Simulation summary

the surface reaction H2O(ads) → OH(ads) + H(ads) on Cp-covered Mo(321) (2.4 Cp nm⁻²) (slab cell with a surface area of 1.67 nm²) was studied in harmonic transition-state theory on optB88-vdW//rev-vdW-DF2 (remark: the same calculation in rev-vdW-DF2 missed its lab check on clean surfaces' barriers; the layer has a lower arrangement that the search missed; any barrier to entering the layer is left out), where its log10 of the reaction probability per collision from the gas (300 °C, if the layer doesn't block it) equals -0.2.
Within harmonic transition-state theory on optB88-vdW//rev-vdW-DF2, Cl elimination from adsorbed RhCl(CO)2 to adsorbed Rh(CO)2 on Si-terminated RhSi(011) (MnP-type, lattice axes b < a < c) carrying 20.2 Rh/nm² (slab cell with a surface area of 1.58 nm²) (remark: the same calculation in rev-vdW-DF2 missed its lab check on clean surfaces' barriers; the surface itself rearranges; may be too fast, as any rise to the separated fragments isn't counted) is found to have a log10 of the reaction probability per collision from the gas (300 °C) of 0.0.
Within harmonic transition-state theory on RPBE//rev-vdW-DF2, N2H4* → NH2NH* + H* on Rh(111) precovered with 9.9 CO/nm² (slab cell with a surface area of 1.01 nm²) (remark: any barrier to entering the layer is left out) is found to have a log10 of the reaction probability per collision from the gas (300 °C, if the layer doesn't block it) of -12.6.
Within harmonic transition-state theory on RPBE//rev-vdW-DF2, dissociation of adsorbed Si3H8 into SiH3SiHSiH3* and H* on Si-terminated NiSi2(111) bearing 7.8 CO per nm² (slab cell with a surface area of 1.15 nm²) (remark: the layer has a lower arrangement that the search missed; counts from the reactant's rearranged layer; the top may be too high, as its layer is in a higher form than the reactant's; the layer is metastable) is found to have a log10 of the reaction probability per collision from the gas (300 °C, if the layer doesn't block it) of -19.7.